DFT results

BiAs3S6 [Pmc21, No. 26] | rVV10 (remark: doubtful: the cell and its end members may not have kept one structure) | alloy formation enthalpy from the Pnma parent compounds As2S3 and Bi2S3 21.94 meV per atom